We ran MACE-MPA-0 (machine-learned potential) on Pb6Se2SBr6 (C2/m) (remark: doubtful: it includes the strain energy of another functional's geometry) and found that its energy of mixing from Pb2SeBr2 and Pb2SBr2 in the R-3m structure is -0.017 meV/atom.